DFT results

Mn-doped 4H-SiC (P6₃mc, 1.3×10²¹ cm⁻³, 2.78% of Si sites substituted) (periodic neutral impurity centers of 3m symmetry, pseudo-cubic site with a first shell of 4 C, pristine r2SCAN lattice vectors, non-SOC calculation) was studied in LAK on r²SCAN geometries (remark: not checked against measurements; another form is close in energy, and other methods may prefer it), where its calculated mean energy of the minority-spin impurity band in the gap (above the valence band edge) equals 3.01 eV, its calculated bottom of the minority-spin impurity band in the gap (above the valence band edge) equals 2.77 eV, its calculated top of the minority-spin impurity band in the gap (above the valence band edge) equals 3.10 eV, its filling of the minority-spin impurity band in the gap equals 0.0 %, its share on Mn of the minority-spin impurity band in the gap equals 75 % and its share on Mn's neighbors of the minority-spin impurity band in the gap equals 4 %. Ge-doped InAlP2 (P-4m2, 6.25% of Al sites substituted, 6.8×10²⁰ cm⁻³) (ordered alloy, neutral dopants in a periodic supercell, undoped r2SCAN lattice parameters, without SOC) was studied in LAK on r²SCAN geometries (remark: not checked against measurements), where its calculated mean energy of the minority-spin impurity band in the gap (above the valence band edge) equals 2.22 eV, its calculated bottom of the minority-spin impurity band in the gap (above the valence band edge) equals 2.04 eV, its calculated top of the minority-spin impurity band in the gap (above the valence band edge) equals 2.32 eV, its filling of the minority-spin impurity band in the gap equals 0.0 %, its share on Ge of the minority-spin impurity band in the gap equals 28 % and its share on Ge's neighbors of the minority-spin impurity band in the gap equals 40 %.